First-principles data

PET-OMAD-S (machine-learned potential) run on GaAl2Sb2As (space group P3m1), (10-10)-plane biaxial strain: +2% finished: volume = 27.5 Å³ per atom